isolated slab of 5 cation layers cleaved from bulk Fm-3m fluorite CeO2 parallel to (111), with 1 × (2 N in place of 3 O) per side per cell, in-plane cell area 51 Å² by r2SCAN+rVV10 (remark: not checked against measurements) → mean bond length of N bound to 4 cations inside the film 2.34 angstrom, mean Bader charge, N with CN = 4 (cations), inside the film -1.38 e